Computed values

With SevenNet-0 (machine-learned potential), we obtain for CrN4NbTi2 (#160) an E_form of -1.21 eV per atom.
With DFT (LDA), we obtain for MgLa2SiO6 (R-3) an electron band mass of 0.85 m_e.
With mTASK, we obtain for CdCu2S2Se2Si (#5) a directional harmonic mean hole mass ⟨1/mh*⟩⁻¹ of 0.659 m_e.
Calculations on C10H8N2S (#2) (at a pressure of 1.5 GPa) with HSE06+D3(BJ) yield a frequency of the lowest Γ-point optical mode (negative values denote imaginary frequencies) of 67.82 1/cm.